First-principles data

TiN(100) (bare) vs. a-Si3N4 (NH2: 4.3 nm⁻², NH: 4.3 nm⁻²), initial uptake of dicarbonyl(cyclopentadienyl)(ethyl)ruthenium with no inhibitor, under 10 Pa of precursor by transition-state theory on rev-vdW-DF2//r2SCAN+rVV10 (no better than guessing on published processes) (remark: this method missed its lab check on sticking probabilities; first steps on ideal surfaces, not a film's selectivity; one patch of a glass that a learned potential made; the limits are for a further step that takes 1 s or no time; the slab has a lower form; this approach missed its lab check on selectivity; uptake on TiN(100) may be too high) → lower-bound log₁₀ uptake-rate ratio, TiN(100)/Si3N4, at 150 °C 8.5, lower-bound log₁₀ uptake-rate ratio, TiN(100)/Si3N4, at 250 °C 7.1, lower-bound log₁₀ uptake-rate ratio, TiN(100)/Si3N4, at 350 °C 6.0, upper limit of the base-10 logarithm of the uptake rate on TiN(100) relative to Si3N4 at 150 °C 10.5, upper limit of the base-10 logarithm of the uptake rate on TiN(100) relative to Si3N4 at 250 °C 10.6, upper limit of the base-10 logarithm of the uptake rate on TiN(100) relative to Si3N4 at 350 °C 8.1